According to DD-PBE0 on r2SCAN geometries, an interstitial Cu atom in a-SiC:H with 42% H (+1 charge state, average over supercells) (remark: not checked against measurements; the glass is a bond-switching model) has a diffusion barrier for 10 Å of travel starting at the global-minimum site of 1.44 eV.
At the HSE06//r2SCAN+rVV10 level, the reaction H(surface) + 1/2 Br2(g) → Br(surface) + 1/2 H2(g) on H-terminated Si(110) surface, one H atop each top Si atom, after Br substitution of 4.8 H nm⁻² (in-plane supercell area: 1.25 nm2) (remark: r2SCAN+rVV10 missed its lab check on metals) shows a ΔE_r averaged over coverage from 0 to this value of -1.13 eV.
At the r2SCAN-D4//ωB97X-D3(BJ) level, the gas-phase dissociative ionization e⁻ + AlCl3(NHMe2) → AlCl3⁺ + HNMe2 + 2 e⁻ (remark: not checked against measurements) shows a thermochemical onset at 0 K of 12.98 eV.
At the r2SCAN meta-GGA level, the P_N–v_N pair in GaN (charge +1, atom: P with 4 Ga at 2.21 to 2.23 Å, part of the defect) shows a ground-state Bader charge of P of -1.02 e.
At the PBE0-D3(BJ)//ωB97X-D3(BJ) level, the gas-phase ligand exchange Ru(Me-amd)2(CO)2 + BH3 → RuH(Me-amd)(CO)2 + BH2N(C(CH3)(NCH3))(CH3) (Me-amd: N,N'-dimethylacetamidinate) (remark: not checked against measurements) shows a ΔH_TS (298 K, singlet, step 1 of 2, vs. separated reactants) of -91.3 kJ mol⁻¹.
At the ωB97X-D3(BJ) level, gaseous WH2⁺ (sextet, rearranged, cation of: tungsten dihydride) shows a zero-point energy E_ZP of 0.374 eV.
At the r2SCAN meta-GGA level, a Ga atom (bonded to 4 O; 2.90 Å from the defect) at interstitial H (charge +1; as a hydroxyl; nearest metals Ga at 2.4 Å, Zn at 2.5 Å, Zn at 2.6 Å, Zn at 2.8 Å and Ga at 2.9 Å) in amorphous phase of In-Ga-Zn-O with 1:1:2 cation stoichiometry (remark: not checked against measurements; a learned potential made the glass; without the cell's charged background, about 0.2 eV higher per unit of positive charge; with the core hole its sign may differ) shows a Ga 1s binding energy shift without final-state effects, relative to the Ga average in the defect-free film of 0.33 eV and a defect-induced initial-state shift in the Ga 1s binding energy of the same atom of -0.04 eV.
At the transition-state theory on r2SCAN+rVV10 level, tricarbonyl(trimethylenemethane)ruthenium adsorbed on a full inhibitor layer of CF3COOH (bound by CF3COOH → C2O2F3* + ½ H2; 5.6 per nm²), less one molecule per cell, on pristine (100) surface of TiN (1.78 nm² periodic slab model) (remark: not checked against measurements; its electronic state is in doubt; with estimated vibrations) shows an activation energy of non-dissociative desorption at 250 °C (Arrhenius) of 0.58 eV, a base-10 logarithm of the Arrhenius A factor for non-dissociative desorption in s⁻¹ at 250 °C of 17.6, a log10(k_des/s⁻¹) for molecular desorption at 150 °C of 10.6, a log10(k_des/s⁻¹) for molecular desorption at 250 °C of 12.0 and a log10(k_des/s⁻¹) for molecular desorption at 350 °C of 12.9.
At the rev-vdW-DF2//r2SCAN+rVV10 level, the reaction Ru(EtCp)(NC4H4) → Ru(EtCp)* + NC4H4* (Ru(EtCp)(NC4H4) = (ethylcyclopentadienyl)(pyrrolyl)ruthenium) at a full inhibitor layer of acetic acid (bound by AcOH → C2H3O2* + ½ H2; 7.6 per nm²) on bare ruthenium(0001) (1.57 nm² periodic slab model) (remark: not checked against measurements; a structure isn't fully relaxed; a surface atom is drawn up, over an unknown barrier; from a constrained structure, not a true saddle; its electronic state is in doubt; the inhibitors move aside, over an unknown barrier) shows an E_TS − E(separated reactants) of 7.67 eV, an activation energy from the adsorbed state of 8.13 eV and a ΔE_TS, inhibited minus uninhibited surface, each at its best site of 10.84 eV.
According to HSE06 hybrid DFT, the N_i defect in beta-SiC (lowest-energy configuration for each charge state) (remark: the spin is unsure; not checked against measurements) has a Fermi level above E_V at which the stable charge state changes between +2 and +1, for a hydrostatic volume change of -1.5% of 0.377 eV, a Fermi level above E_V at which the stable charge state changes between +2 and +1, for a hydrostatic volume change of +1.5% of 0.369 eV, a charge transition level ε(+2/+1) relative to the VBM at -2% biaxial strain in the (001) plane, most favorable defect orientation of 0.203 eV, a charge transition level ε(+2/+1) relative to the VBM at +2% biaxial strain in the (001) plane, most favorable defect orientation of 0.030 eV, a defect level E(+2/+1) − E_v in the most stable orientation, uniaxially stressed along [110] to -1% strain of 0.277 eV and a defect level E(+2/+1) − E_v in the most stable orientation, uniaxially stressed along [110] to +1% strain of 0.283 eV.
According to PBE0-D3(BJ), gaseous Ti(SiMe3)(NMe2)3 has a central-atom-to-ligand Ti-Si distance of 2.604 Å, a central-atom-to-ligand Ti-N distance of 1.885 Å, an intrinsic atomic orbital charge on the central Ti of 1.14 e and a net atomic charge of the central titanium atom by Bader partitioning of 1.89 e.
At the r2SCAN on r2SCAN+rVV10 geometries level, the 180° domain wall on (11-20) in wurtzite Al0.625Sc0.375N (the armchair inversion boundary, one random arrangement of 240 sites) (remark: not checked against measurements) shows a domain wall formation energy (DWE) of 191 mJ/m² and a mean E_b for domain wall motion by one step, wall kept flat of 150 mJ/m².